Formula; Symmetry; System; Theory; Remark; Result; experiment
tetragonal O2Zr; -; -; PW91; -; calculated lowest direct band-gap energy E_dir 4.155 eV; O2Zr (tetragonal, P42/nmc): smallest direct gap = 5.87 eV (film, nanostructure, 5 nm layers in Al2O3 nanolaminate, Al2O3 absorption subtracted, optical transmission and reflection)
2H-SiC; P63mc; started as wurtzite; non-SCC DFTB (tight binding); doubtful: it includes the strain energy of another functional's geometry; structural energy difference relative to the P3m1 form -722.8 meV/atom; -
Co4MnNi3; P-4m2; -; WC; -; net magnetization 1.38 Bohr magnetons per atom; -
AlB2N3; P63/mmc; at 1.5 GPa; PBE+D3(BJ); -; atomic volume 10.7 Å³ per atom; -
NaCl-type AsLa; -; at 4 GPa; PBE; without LO-TO splitting; highest-frequency Γ mode without LO–TO splitting 137 cm-1; -
Ca2AsCl; P3m1; -; LDA; -; calculated band-gap energy 1.55 eV; -
AlGa5N4P2; Cm; biaxially strained by -2% in the (001) plane; PBE; -; "E_strain 8.730 meV/atom; mean biaxial stress (tension positive) -4.956 GPa"; -
alpha-Li2O; -; ε_biax = +1.6% in the (111) plane, all other strains zero; HSE06@PBE; -; calculated lowest direct band-gap energy E_dir 6.825 eV; -